Computed values

sapphire (Al2O3), P incorporated on the Al sublattice, charge -2, P relaxed off the site, no free-carrier scattering, averaged over directions
functional: r²SCAN + T-matrix and Boltzmann transport
remark: this method missed its lab check on dopants that give free carriers; the defect's scattering is probably a little low
lattice thermal conductivity κL (300 K, 1e17 defects/cm³): 39.5 W m⁻¹ K⁻¹
phonon heat conductivity for 1 × 10¹⁸ defects per cubic centimetre at 300 K: 39.3 W m⁻¹ K⁻¹
kL (300 K, defect conc. 1e19 cm⁻³): 37.2 W m⁻¹ K⁻¹
phonon thermal conductivity at 300 K and a defect density of 1 × 10²⁰ cm⁻³: 26.9 W m⁻¹ K⁻¹
300 K lattice thermal conductivity at a defect density of 1E21 cm-3: 12.5 W m⁻¹ K⁻¹

wurtzite ZnO (P6_3mc), Cu at an interstitial site, charge +1, no free-carrier scattering, 1e20 defects/cm³
functional: PBEsol (partly with r²SCAN force constants) + T-matrix and Boltzmann transport
remark: the same calculation in r2SCAN missed its lab check on dopants that give free carriers; the defect's scattering is probably a little low
300 K lattice thermal conductivity k⊥c: 25.2 W m⁻¹ K⁻¹
c-axis lattice thermal conductivity κL at 300 K: 28.4 W m⁻¹ K⁻¹

the gas-phase abstraction Co(tmeda)Cl2 + CH3 → Co(CH3N(CH3)CH2CHN(CH3)CH3)Cl2 + CH4, tmeda: tetramethylethylenediamine
functional: transition-state theory with Eckart tunneling on r²SCAN-D4//ωB97X-D3(BJ)
remark: not checked against measurements; spin-contaminated
decadic logarithm of the reaction rate constant in cm³ per molecule per second at 100 °C in the high-pressure limit: -15.8
decadic logarithm of the reaction rate constant in cm³ per molecule per second at 200 °C in the high-pressure limit: -15.4
decadic logarithm of the reaction rate constant in cm³ per molecule per second at 300 °C in the high-pressure limit: -15.1
decadic logarithm of the reaction rate constant in cm³ per molecule per second at 400 °C in the high-pressure limit: -14.8

interstitial B in a stack of amorphous HfO2 between Ru(0001) electrodes, 1.5 Å from the electrode's outer plane at interface 1, 10.5×10¹³ per cm²
functional: DFT-r2SCAN
remark: one site in one model
ΔN_Bader of the electrode due to the defect (positive for electrons gained): 0.26
nearest-neighbour distance of the B atom (B–O): 1.4 Å
Bader charge on B: 0.63 e

a-InZnO (In:Zn = 1:1), O atom (bonded to 4 In; 3.08 Å from the defect) at interstitial H (charge -1; as H on metal; nearest metals In at 2.0 Å, In at 2.0 Å, Zn at 2.8 Å, In at 2.9 Å and In at 3.8 Å)
functional: LAK on r²SCAN geometries
remark: such values missed their lab check; a learned potential made the glass; usually not the lowest form at this charge
¹⁷O QCC (C_Q): 1.15 MHz

vapor-phase oxidative addition (OA) step PtCl2(CO) + SiH4 → PtH(SiH3)Cl2(CO)
functional: transition-state theory with Eckart tunneling on ωB97M-V//ωB97X-D3(BJ)
remark: this method missed its lab check on rates; in ωB97M-V at 300 °C it's limited by collisions, so only an upper bound; part of the path wasn't followed, so the barrier may be higher; overstated, as the saddle lies below the reactants; may be far slower at low pressure
log10 per-collision reaction probability (HPL, 100 °C): 0.0
log10 per-collision reaction probability (HPL, 200 °C): 0.0
log10 per-collision reaction probability (HPL, 300 °C): 0.0
log10 per-collision reaction probability (HPL, 400 °C): 0.0

a-In–Ga–Zn–O with cation ratio In:Ga:Zn = 1:2:1, 99 O atoms, defect-free, quenched sample 3
functional: DFT-r2SCAN
remark: not checked against measurements; a learned potential made the glass
average initial-state chemical shift in O 1s binding energy for the 3 atoms coordinated to 2 In and 2 Zn, with respect to the mean over all oxygen atoms: -0.01 eV
average initial-state chemical shift in O 1s binding energy for the 3 atoms coordinated to 3 In and 1 Zn, with respect to the mean over all oxygen atoms: 0.05 eV
average initial-state chemical shift in O 1s binding energy for the 18 atoms coordinated to 1 In and 2 Ga, with respect to the mean over all oxygen atoms: -0.05 eV
average O 1s binding energy of the 7 atoms bound to 1 In, 2 Ga and 1 Zn relative to that of all O atoms (initial-state approximation): 0.39 eV
average initial-state chemical shift in O 1s binding energy for the 3 atoms coordinated to 1 In and 3 Ga, with respect to the mean over all oxygen atoms: 0.28 eV
average O 1s binding energy of the 10 atoms bound to 1 In, 1 Ga and 1 Zn relative to that of all O atoms (initial-state approximation): -0.28 eV

F-doped amorphous Ga-Zn-O (one F_O, Ga:Zn = 5:1), at an O site originally bonded to Ga at 1.83 Å, Ga at 1.84 Å, Ga at 1.92 Å, Fermi level at the conduction band minimum, against ½F2 and ½O2
functional: DD-PBE0
remark: a learned potential made the glass; not checked against measurements; one site in one model; the ion has left its site, so it's more like an interstitial near a neutral vacancy
E_f (q = -1): 0.04 eV

chromium–barium neutral-atom pair in isolation, lowest electronic state found, classical scattering by the repulsive part of the potential, by centre-of-mass energy
functional: scalar-relativistic ωB97M-V
remark: not checked against measurements
transport cross-section σtr at E = 100 eV: 4.46 Å²
transport cross-section σtr at E = 300 eV: 2.79 Å²
transport cross-section σtr at E = 1000 eV: 1.49 Å²
transport cross-section σtr at E = 3000 eV: 0.783 Å²

otherwise clean Si(001)-2×1, with its top layer of Ge, reaction SiH2* → SiH* + H* (decomposition of an adsorbed fragment; the group's H moves to a surface Ge atom that is bonded to its site) bridging neighbouring atoms of two dimers in one row (Ge and Ge), 2.36 nm² cell
functional: r²SCAN+rVV10
remark: this method missed its lab check on barriers; the reference surface relaxed to a lower form
barrier height: 1.21 eV
activation energy for the back reaction: 0.82 eV

an N vacancy near the interface of Si3N4 on Si(001), 0.5 Å into the Si from interface 2, at a site bonded to 3 Si, Fermi level at the VBM of Si, against N2 molecules
functional: HISS
remark: one site in one model; not converged with the cell's size; not checked against measurements
E_f (q = -1): 4.53 eV

gaseous TaCl2Br2⁻, anion of: dibromodichlorotantalum
functional: ωB97M-V//ωB97X-D3(BJ)
spin multiplicity of the ground state: 3

4H-SiC (P63mc), Cl on C's site next to a vacancy of Si, 4H polytype, charge +1, spin 1, on the hexagonal site of Si and the quasi-cubic site of C, about Cs symmetry, nucleus: Cl with 3 Si at 2.26 to 2.29 Å, part of the defect, 3.05 Å from the atom with the most spin
functional: DD-PBE0 on HSE06 geometries
eQV_zz/h for ³⁵Cl: 20.6 MHz
N↑ − N↓ in the atom's Voronoi cell: 0.022 electrons

superlattice of alternating rutile TiO2 and ZrO2 layers in the (001) orientation, 1 and 1 cation planes in turn, stress-free, space group Cmc21, the ideal rutile cell's axes a ≤ b
functional: DFT (LDA)
remark: the same calculation in r2SCAN+rVV10 missed its lab check; the cell is polar, so this may be a frozen ferroelectric's response; undoped rutile TiO2 comes out much too soft
soft-mode frequency (E ∥ a): 184 1/cm
soft-mode frequency along the b axis: 184 1/cm
ω_soft (E ∥ c): 54 1/cm
relative weight of the soft mode in the phonon part of the permittivity (E ∥ a): 0.40
b-axis soft-mode contribution normalized to the b-axis ionic dielectric constant: 0.40
soft-mode share of the c-axis lattice permittivity: 0.24

disordered RuO2 layer on Ru(0001), with 3.8 OH per nm² (a model of ruthenium's native oxide), reaction Ru(tmm)(CO)3 → Ru(tmm)(CO)2* + CO (Ru(tmm)(CO)3 = tricarbonyl(trimethylenemethane)ruthenium), 1.57 nm² cell, gas at 10 Pa
functional: transition-state theory on optB88-vdW//r²SCAN+rVV10
remark: r2SCAN+rVV10 missed its lab check on sticking probabilities; includes a change of the surface's moments; its electronic state is in doubt; one patch of a glass that a learned potential made; other bonds change too; the adsorbed molecule has a nearly broken bond; with estimated vibrations
Arrhenius activation energy Ea with the adsorbed state as initial state, T = 250 °C: 1.05 eV
lg(k/s⁻¹) for the reaction starting from the adsorbed state, 250 °C: 4.4

CHCHCH adsorbed on N/Ti-terminated TiN(100)
functional: optB88-vdW//rev-vdW-DF2
remark: the same calculation in rev-vdW-DF2 missed its lab check
formation energy w.r.t. CH4(g) + H2(g): 4.49 eV

phosphorus–manganese neutral-atom pair in isolation, lowest electronic state found, relative to the separate atoms
functional: scalar-relativistic Hartree-Fock
remark: not checked against measurements
E_int at R = 1.8 Å: 3.226 eV
E_int at R = 2 Å: 1.209 eV

MgO (Fm-3m), interstitial Zn, charge +2, no free-carrier scattering, 1e20 defects/cm³
functional: PBEsol (partly with r²SCAN force constants) + T-matrix and Boltzmann transport
remark: the same calculation in r2SCAN missed its lab check on dopants that give free carriers; the defect's scattering is probably a little low
κL at 200 K: 40.6 W m⁻¹ K⁻¹
κL at 400 K: 25.2 W m⁻¹ K⁻¹
κL at 600 K: 17.8 W m⁻¹ K⁻¹

quartz (SiO2) (P3_221), C incorporated on the Si sublattice adjacent to a missing O atom, charge -1, spin 1/2, about C1 symmetry, nucleus: O with 1 C at 1.38 Å and 1 Si at 1.64 Å, 1.38 Å from the atom with the most spin
functional: PBEsol on HSE06 geometries
isotropic hyperfine interaction with the oxygen-17 nucleus: -22.2 MHz
¹⁷O anisotropic HFCC A_aniso (A∥ = A_iso + 2A_aniso): -13.2 MHz
quadrupolar coupling constant χ of oxygen-17: -9.20 MHz
N↑ − N↓ in the atom's Voronoi cell: 0.082 electrons

gaseous WO2(OEt)2, name: diethoxodioxotungsten
functional: ωB97M-V//ωB97X-D3(BJ)
cation relaxation energy (E_relaxed − E_neutral geometry): -0.60 eV

reaction CuCl* + Al* → AlCl* + Cu* on Cu(111)
functional: RPBE//rev-vdW-DF2
remark: the saddle is only one stage's, and another may be higher; a lower minimum lies just before the saddle; DFT didn't follow the whole path; the top lies below the separated reactants or products
activation barrier with respect to the separately adsorbed reactants: -0.42 eV

a-In–Ga–Zn–O with cation ratio In:Ga:Zn = 2:2:1, O atom (bonded to 1 In, 1 Ga and 1 Zn; 2.23 Å from the defect) at interstitial H (charge +1; as a hydroxyl; nearest metals Ga at 2.4 Å, In at 2.6 Å, In at 2.7 Å, In at 3.0 Å and Ga at 3.3 Å)
functional: HSE06 on r²SCAN geometries
remark: such values missed their lab check; a learned potential made the glass; includes a lasting rearrangement of the glass
¹⁷O QCC (C_Q): 4.07 MHz

subsurface S interstitial at the Al-terminated θ-CuAl2(001) surface, 1.4 S atoms/nm², most stable site 2.15 to 5 Å deep
functional: RPBE on rescaled rev-vdW-DF2 geometries
remark: the same calculation in rev-vdW-DF2 missed its lab check on pure metals
absorption energy (S referenced to gas-phase H2S − H2, negative = exothermic): 1.31 eV
energy difference ΔE with respect to S at the surface adsorption site: 3.19 eV

aqueous cleavage of the Si-O bond of Si(OSi(OH)3)F2-OSi(OH)3 (a cluster model of SiO2) by F⁻, 3 further explicit waters, etchant at 1 mol/L, associative path
functional: ωB97M-V/C-PCM//B3LYP-D4
remark: this method missed its lab check
G_rel of the 3rd intermediate (adduct, T = 25 °C, zero at isolated reactants): 28.1 kJ mol⁻¹
free energy ΔG of the fourth reaction intermediate referenced to infinitely separated reactants (adduct, 25 °C): 13.8 kJ mol⁻¹
free energy of intermediate 5 (adduct) at 25 °C with respect to the separated reactants: 15.6 kJ mol⁻¹
Gibbs free energy of the product complex relative to the separated reactants at 25 °C: -16.2 kJ mol⁻¹